Calculated properties

Formula  Space group  System  Method  Result  expt.
As2CuMn3  P4mm  +1.2% uniaxial strain parallel to [110]  DFT-PBEsol  N(E) within ~0.2 eV of E_F 0.633 states/eV per atom; spin polarization P close to the Fermi level -51.32 %; largest on-site spin moment 3.091 μB; strain energy E_s 0.962 meV atom⁻¹; tension-positive uniaxial stress 2.083 GPa  -
N2ScY  P4/mmm  -  DFT-r2SCAN  stiffness matrix element C33 372.4 GPa; stiffness matrix element C44 148.6 GPa; VRH Poisson's ratio 0.195; longitudinal sound velocity v_l (polycrystalline) 8.575 km s⁻¹; transverse sound velocity v_t of the polycrystalline aggregate 5.281 km s⁻¹; Debye temperature from elastic constants 735.4 K  -
O5TaV  Pmc21  -  DFT-PBE  density 4.612 g/cm3; nearest-neighbor distance averaged over all atoms 1.790 angstrom; lattice constant a 3.453 angstrom; unit-cell parameter b 5.496 angstrom; cell parameter along the c axis 11.83 angstrom; average V-site bond length (5 nearest neighbors) 1.820 angstrom  -
Li6CdCl8  Fm-3m  -  DFT-PBE  ΔH_f -1.68 eV per atom  -
KScPb2O6  Amm2  -  SevenNet-l3i5 (machine-learned potential)  mean atomic volume 15.9 Å³/atom  -
HfTaNi6  P-6m2  +1% biaxial strain in the (11-20) plane  MACE-MPA-0 (machine-learned potential)  strain energy E_s 2.712 meV atom⁻¹; mean in-plane stress σ_∥ (positive = tensile) 3.437 GPa  -
C5Hf4Ta  R-3m  -  DFT-PBEsol  N(E) within ~0.2 eV of E_F 0.211 states/eV per atom  -
AuCu  P4/mmm  fixed NiCu cell  DFT-r2SCAN  N(E) within ~0.2 eV of E_F 0.194 states/eV per atom; Fermi-surface average of v_F 12.99 10⁵ m/s  -
MnTe  P63/mmc  -  DFT-PBE  Fermi-surface average of v_F 3.397 10⁵ m/s; largest on-site spin moment 3.667 μB  ordered moment = 5 μB (NiAs type, for Mn)
Be3CaO4  P-62c  -  DFT-PBE  mean atomic volume 10.0 Å³/atom  -
GePbSSe  Pmm2  -  DFT-PBE  ΔH_f -0.34 eV per atom  -
Hg3O14Pb3Sb2W  P321  -  PBEsol+U  computed bandgap 1.70 eV  -